DFT results

Compound  Space group  Case  Functional  Result
NbMnRuGa  F-43m  biaxially strained by -4.5% in the (001) plane, cell otherwise fixed  TM  DOS within ~0.2 eV of EF 0.790 states/eV per atom; mean Fermi velocity ⟨vF⟩ 2.361 10⁵ m/s; spin polarization near the Fermi level -80.48 %; largest single-site spin moment (m_max) 0.864 μB
MnFe2Pt2Ni5  P4mm  -  AM05  DOS within ~0.2 eV of EF 1.309 states/eV per atom; spin polarization near the Fermi level -33.34 %; largest single-site spin moment (m_max) 3.110 μB
Ti3Ag2  I4/mmm  -  hybrid DFT (HSE06)  DOS within ~0.2 eV of EF 0.749 states/eV per atom
Zr2AlC MAX phase  -  -  DFT (r2SCAN)  DOS within ~0.2 eV of EF 0.304 states/eV per atom; Voigt–Reuss–Hill shear modulus 98.77 GPa; Hill-averaged Young's modulus 236.7 GPa; stiffness matrix element C11 275.4 GPa; stiffness matrix element C12 63.99 GPa; stiffness matrix element C13 65.04 GPa
La2Ru2Al2C  C2/m  -  HSE03  DOS within ~0.2 eV of EF 0.485 states/eV per atom
LiHfPd2  Fm-3m  -  DFT (PBEsol)  DOS within ~0.2 eV of EF 0.603 states/eV per atom; mean Fermi velocity ⟨vF⟩ 5.915 10⁵ m/s; Voigt–Reuss–Hill shear modulus 12.01 GPa; Hill-averaged Young's modulus 34.98 GPa; stiffness matrix element C11 133.3 GPa; stiffness matrix element C12 132.1 GPa
PdInSn4  P4/mmm  -  WC  DOS within ~0.2 eV of EF 0.434 states/eV per atom
B2 CuTi  Pm-3m  -  LDA (VWN)  DOS within ~0.2 eV of EF 1.298 states/eV per atom; mean Fermi velocity ⟨vF⟩ 2.411 10⁵ m/s; spin polarization near the Fermi level 5.81 %; largest single-site spin moment (m_max) 0.475 μB
Cu3AsSe4  P-43m  -1% strain applied along the [001] axis  DFT (r2SCAN)  DOS within ~0.2 eV of EF 0.370 states/eV per atom; energy difference ΔE with respect to the unstrained lattice 0.317 meV per atom; applied uniaxial stress (σ > 0 for tension) -0.404 GPa
CuTa2Sb3  P-4m2  -  AM05  DOS within ~0.2 eV of EF 0.559 states/eV per atom
TiCoPtZn  F-43m  in the TiCoNiZn lattice  hybrid DFT (HSE06)  DOS within ~0.2 eV of EF 0.225 states/eV per atom; spin polarization near the Fermi level 97.19 %; Voigt–Reuss–Hill shear modulus 113.3 GPa; Hill-averaged Young's modulus 304.1 GPa; stiffness matrix element C11 392.8 GPa; stiffness matrix element C12 283.1 GPa
Lu2BiO2  I4/mmm  -  MS-PBEl  DOS within ~0.2 eV of EF 0.109 states/eV per atom